Computed values

r2SCAN+rVV10 predicts that the band of the symmetric N-H stretch of hydrogen-bonded NH2 bonded to Si (one mode per cell) at the reacting site after the step Ru(chd)(CO)3 → Ru(chd)(CO)2* + CO (chd = 1,3-cyclohexadiene) on β-Si3N4(0001) with 6.0 NH2 and 6.0 NH per nm² (1.5 nm² cell) (remark: not checked against measurements; the product may have lower forms) has an infrared intensity I$_⊥$ (per cell, field perpendicular to the surface plane) of 11 km/mol.